Simulation summary

3C-SiC (F-43m, No. 216), F_C center, 3C polytype, charge +2, spin 1/2, about C3v symmetry, nucleus: F with 1 Si at 1.82 Å, part of the defect, 2.35 Å from the atom with the most spin by HSE06 (remark: probably depends on the cell's size; in a test radical the isotropic part was over 25% off the all-electron value) → principal ¹⁹F hyperfine value (smallest in size) 1084 MHz, principal ¹⁹F hyperfine value (middle in size) 1084 MHz, principal ¹⁹F hyperfine value (largest in size) 1099 MHz, core-polarization part of the isotropic ¹⁹F hyperfine coupling 27.3 MHz
diamond cubic Si, Al_Si–Cr_i, charge 0, spin 5/2, about C3v symmetry, nucleus: Si with 4 Si at 2.35 to 2.36 Å, 4.5 Å from the atom with the most spin, mean of 6 alike by PBEsol on HSE06 geometries (remark: the isotropic part lacks core polarization) → isotropic ²⁹Si hyperfine coupling a -3.83 MHz, axial ²⁹Si hyperfine coupling b (A∥ = a + 2b) -0.17 MHz
interstitial O inside the layer in free-standing monolayer 2H-MoTe2 by rev-vdW-DF2 (remark: such values missed their lab check) → transition level above valence band (+1/0) -0.20 eV, transition level below conduction band (+1/0) 1.31 eV, transition level relative to the vacuum level (+1/0) -5.28 eV, transition level above valence band (0/-1) 1.31 eV, transition level below conduction band (0/-1) -0.21 eV, transition level relative to the vacuum level (0/-1) -3.77 eV
Ta(CH3)2(ads) → Ta(CH3)(ads) + CH3(ads) on TaSi2(10-12) with Si termination by r2SCAN+rVV10//rev-vdW-DF2 (remark: this method puts whole depositions too far uphill) → reaction energy (each species adsorbed separately) -0.60 eV
polar orthorhombic (Pca21) ZrO2 with Y on 6.25% of the cation sites, compensating vacancies on 1.56% of the O sites and uncompensated vacancies on 1.56% of the O sites, stress-free, one quasi-random Zr30Y2O62 cell, single domain, axis 1 the long one and 3 along the polarization as counted from fluorite by r2SCAN+rVV10 (remark: not checked against measurements) → elastic constant C11 350 GPa, elastic constant C22 367 GPa, elastic constant C33 359 GPa, elastic constant C23 123 GPa, elastic constant C13 113 GPa, elastic constant C12 144 GPa
the gas-phase dissociative ionization e⁻ + BH2(vinyl) → BH(vinyl)⁺ + H + 2 e⁻ by r2SCAN-D4//ωB97X-D3(BJ) (remark: not checked against measurements) → thermochemical threshold energy at 0 K 11.29 eV
CHCCH* on Ni/Si-terminated NiSi(111) with Si* preadsorbed at 10.4 nm⁻², slab area 1.16 × 10⁻¹⁴ cm² per cell by RPBE//rev-vdW-DF2 (remark: the same calculation in rev-vdW-DF2 missed its lab check on clean surfaces; the surface itself rearranges) → formation energy (against CH4(g) and H2(g)) 4.47 eV, change in adsorption energy from the clean surface (positive if weaker) 0.21 eV
gaseous AlFI2, name: fluorodiiodoaluminium by B2GP-PLYP-D3(BJ)//ωB97X-D3(BJ) → vertical ionization energy 9.85 eV, adiabatic ionization energy 9.67 eV
Au2Nb3 (I4/mmm, No. 139), cell and coordinates from the r²SCAN meta-GGA by r2SCAN + Boltzmann transport with a constant mean free path (remark: this method missed its lab check) → apparent carrier density from the size of the mean Hall coefficient at 295 K 4.54 ×10²² cm⁻³, Hall mobility at 295 K per nm of mean free path 1.13 cm²/(V s)
the gas-phase dissociative ionization e⁻ + GeH2FCl → GeH2F⁺ + Cl + 2 e⁻ by r2SCAN-D4//ωB97X-D3(BJ) (remark: not checked against measurements) → thermochemical threshold energy at 0 K 12.53 eV
AlH2Cl adsorbed on Al/Rh-terminated RhAl(110) by optB88-vdW//rev-vdW-DF2 (remark: the same calculation in rev-vdW-DF2 missed its lab check) → adsorption energy (negative if bound) -2.94 eV, formation energy (against Al(s), HCl(g) and H2(g)) -3.33 eV
the reaction CH3C(O)2CHC(CH)O* → CH3C(O)2CHC(C)O* + H* on Ru(10-11) by harmonic transition-state theory on r2SCAN+rVV10//rev-vdW-DF2 (remark: the same calculation in rev-vdW-DF2 missed its lab check on barriers) → log10 of the forward rate constant in s⁻¹ (200 °C) 9.9, log10 of the forward rate constant in s⁻¹ (300 °C) 10.5, log10 of the forward rate constant in s⁻¹ (400 °C) 11.0, log10 of the backward rate constant in s⁻¹ (300 °C, per site at unit coverages) 3.8
one carbon atom incorporated on the platinum sublattice of PtSi at 4.0 Å below the silicon-terminated (011) face, off-site relaxation of C, indices for a cell with b < a < c by r2SCAN+rVV10 on rescaled rev-vdW-DF2 geometries (remark: the same calculation in rev-vdW-DF2 missed its lab check on pure metals) → substitution energy (C taken from gaseous CH4 minus 2 H2, Pt returned to solid Pt) 4.16 eV
amorphous InGaZnO4, O atom (bonded to 2 In, 1 Ga and 1 Zn; 3.39 Å from the defect) (the higher in coupling of 2 such) at an O vacancy (charge 0; the missing O was bonded to 1 In, 1 Ga and 2 Zn; nearest metals In at 1.7 Å, Zn at 1.9 Å, Zn at 2.1 Å, Ga at 2.6 Å and In at 3.3 Å) by LAK on r2SCAN geometries (remark: such values missed their lab check; a learned potential made the glass) → quadrupole coupling C_Q of ¹⁷O 2.55 MHz
ZB GaAs, Ge_Ga center, q = +1, defect density 1×10²⁰ cm⁻³, without phonon-carrier scattering by HSE06 (partly with r2SCAN force constants) + T-matrix and Boltzmann transport (remark: the same calculation in r2SCAN missed its lab check on dopants that give free carriers; the defect's scattering is probably a little low) → lattice thermal conductivity at 300 K (with only the defect's force-constant change) 43.3 W/(m K)
bare monoclinic WO3(001), ordered monolayer of the carboxylic acid C12H24O2 (R-COOH → RCOO* + H*, R = undecyl, H* on a surface anion) by optB88-vdW on rev-vdW-DF2 geometries (remark: this kind of calculation missed its lab check; at one density or more, protons moved, so the layer isn't quite the equation's product) → packing density with the lowest energy per molecule (out of 1.84 and 3.69) 3.69 molecules/nm²
aqueous reaction with reactants H2O2 and GeH(OH)3 and products H2O and Ge(OH)4, 1 M undissociated species in pure water, implicit solvent only by ωB97M-V/C-PCM//B3LYP-D4 (remark: checked against only a few measurements) → Gibbs energy of reaction at 25 °C -370.6 kJ/mol
the reaction HN(CH3)2* → CH3NHCH2* + H* on Co(0001) by r2SCAN+rVV10//rev-vdW-DF2 (remark: the same calculation in rev-vdW-DF2 missed its lab check) → activation barrier from the adsorbed reactant 0.96 eV, energy of the transition state relative to the gas-phase reactant -0.28 eV
non-crystalline Al2O3 with 7.2 OH nm⁻², on which O-H* + WF6 → O-WF5* + HF has taken place, reaction WF5* + H2 → WHF4* + HF, 1.11 nm² supercell, gas pressure 10 Pa by transition-state theory on HSE06-D3(BJ)//r2SCAN+rVV10 (remark: not checked against measurements; one patch of a glass that a learned potential made; the precursor's own reaction is doubtful; the slab has a lower form) → Arrhenius activation energy of the reaction from the adsorbed state (250 °C) 1.72 eV, log10 of the rate constant of the reaction from the adsorbed state in s⁻¹ (250 °C) -5.6, log10 of the reverse rate constant in s⁻¹ (250 °C) 3.1, Arrhenius activation energy of desorption of the gaseous product (250 °C) 0.75 eV, log10 of the rate constant of desorption of the gaseous product in s⁻¹ (250 °C) 8.6, log10 of the reaction probability per collision (250 °C) -18.8
H atom adsorbed on the Ni(111) surface by RPBE//rev-vdW-DF2 (remark: the same calculation in rev-vdW-DF2 missed its lab check) → formation energy (against H2(g)) -0.38 eV
a bilayer of WSSe (Se-W-S from the bottom) on MoSe2 in AbA AbA stacking, sites lettered from the bottom, anions in capitals, strained to a common lattice by HSE06-D3(BJ) on r2SCAN+rVV10 geometries (remark: not checked against measurements) → electrostatic potential step (vacuum above minus below) -719.2 mV
AlN in the sodium chloride structure with Hf occupying 8.33% of the cation positions and C occupying 8.33% of the anion positions, relaxed lattice parameters and positions (zero stress), one Al44Hf4C4N44 SQS, no configurational averaging by r2SCAN+rVV10 → volume per cation site 17.40 Å³
free-standing (110) slab of polar orthorhombic (Pca21) Hf0.5Zr0.5O2 with 8 cation layers, c as the polar axis, Hf and Zr alternating plane by plane, 1 O removed from each face of the 37 Å² slab cell with 2 Cl added for each one by r2SCAN+rVV10 (remark: not checked against measurements) → surface stress along the cell's 5.06 Å edge (positive if tensile) -1.70 N/m, surface stress perpendicular to the cell's 5.06 Å edge (positive if tensile) 0.32 N/m, magnitude of the shear surface stress along the cell's 5.06 Å edge 0.01 N/m
amorphous SiO2 with 4.1 OH groups/nm², C atom (bonded to 3 H and Al; C-Al 2.01 Å) of intact adsorbed AlMe3, adsorbed at an areal density of 0.69/nm² by r2SCAN on r2SCAN+rVV10 geometries (remark: one small patch, and a learned potential made the glass; the surface is metastable, as it has a lower form; at best metastable, as a reacted form is lower) → Bader charge of C (ground state) -0.62 e, Bader charge of C (with the core hole, counting its charge) -1.33 e, adsorbate's gain of Bader electrons with the core hole (which overstates the charge transfer) 0.07